uncovered (0001) face of cobalt, surface Co atom (bonded to 9 Co, and to N and C of the adsorbate; 0.2 Å above the adsorbate-free surface's top heavy atom) beside the adsorbed product of the step NMe2* → MeN=CH2* + H* (earlier: NMe2 is adsorbed alone), adsorbate coverage of 1.19 per nm²
functional: r2SCAN+rVV10
remark: the product may have lower forms
shortest Co–Co bond: 2.45 Å
length of the longest cobalt–cobalt bond: 2.52 Å
interatomic distance of the Co-N bond (substrate to adsorbate): 1.95 Å
interatomic distance of the Co-C bond (substrate to adsorbate): 2.06 Å